Computed values

* BaCaZn2Si2 (P-3m1): PET-OMAD-S (machine-learned potential) wavenumber of the lowest-lying optical phonon at the Brillouin zone centre (negative if imaginary) 84.90 cm-1